Simulation summary

NaPdUS3 in Cmcm was studied in r2SCAN, where its average atomic basin volume of sodium from Bader analysis equals 10.3 Å3, its average atomic basin volume of palladium from Bader analysis equals 19.6 Å3, its average atomic basin volume of uranium from Bader analysis equals 18.5 Å3 and its average atomic basin volume of sulfur from Bader analysis equals 27.1 Å3.
Within r2SCAN, Zr₂Mn₃Fe in C2, No. 5 is found to have a Zr 4d partial density of states at the Fermi level per eV per Zr atom of 0.93, a Mn 3d partial density of states at the Fermi level per eV per Mn atom of 0.69 and a Fe 3d partial density of states at the Fermi level per eV per Fe atom of 0.90.
WRhPdPt in P4mm, No. 99 was studied in r2SCAN, where its Pd quadrupolar coupling magnitude equals 20.4 MHz and its highest nuclear quadrupole resonance frequency of palladium equals 6.12 MHz.
Within r2SCAN+rVV10, Ba₂UTaS₆ in R3̄m, No. 166 is found to have a total magnetic moment per atom of 0.00 Bohr magnetons per atom.
Within r2SCAN, Hf2RhAl3 in R-3m is found to have a Hf 5d partial density of states at the Fermi level per eV per Hf atom of 1.14, a Rh 4d partial density of states at the Fermi level per eV per Rh atom of 0.51 and an Al 3p partial density of states at the Fermi level per eV per Al atom of 0.20.
Within r2SCAN, Cr₂NiB₂ in Immm, No. 71 is found to have a single-crystal elastic constant C44 of 148 GPa, a single-crystal elastic constant C55 of 223 GPa and a single-crystal elastic constant C66 of 227 GPa.
Within r2SCAN+rVV10, Tl₂SrCaBr₆ in R3, No. 146 is found to have an ab-plane effective electron mass of 1.9 m0 and an electron effective mass along [001] of 0.78 m0.
Within r2SCAN, TaSbO₄ in Pnna, No. 52 is found to have an average atomic basin volume of tantalum from Bader analysis of 9.1 Å3, an average atomic basin volume of antimony from Bader analysis of 18.8 Å3 and an average atomic basin volume of oxygen from Bader analysis of 13.6 Å3.
Within r2SCAN, CaNi₂Sn₂ in C2/m, No. 12 is found to have an absorptive part of the interband relative permittivity at 0.5 eV of 63, an absorptive part of the interband relative permittivity at 0.75 eV of 43, an absorptive part of the interband relative permittivity at 1 eV of 30, an absorptive part of the interband relative permittivity at 1.25 eV of 21, an absorptive part of the interband relative permittivity at 1.5 eV of 15 and an absorptive part of the interband relative permittivity at 2 eV of 8.4.
Within r2SCAN, Sr₂ScPt₄Sn₃ in P4̄m2, No. 115 is found to have a maximum ρλ over the transport axes of 52.1 ×10⁻¹⁶ Ω m².
Within r2SCAN, CaIrZn in C2/m, No. 12 is found to have a mean imaginary part of the interband dielectric function from 800 to 2500 nm of 24.
Within r2SCAN, Pd₄PtSn₁₀ in R3̄m, No. 166 is found to have a D(EF) with spin-orbit interaction of 0.33 per eV per atom.
Ca₂MnRh₄P₃ in P4̄m2, No. 115 was studied in r2SCAN, where its maximum ρλ over the transport axes equals 82.7 ×10⁻¹⁶ Ω m².
Within r2SCAN+rVV10, MnSb₄Se₇ in Cm, No. 8 is found to have a maximum integrated spin magnetization within an atomic sphere of 4.32 Bohr magnetons.
Within r2SCAN, Ti6NbIn5 in Cmmm is found to have a mean Bader charge on titanium atoms of 0.86 e, a mean Bader charge on niobium atoms of -0.52 e and a mean Bader charge on indium atoms of -0.93 e.
Within r2SCAN, K₃ThF₇ in Cm, No. 8 is found to have an enthalpy of formation of -3.69 eV per atom.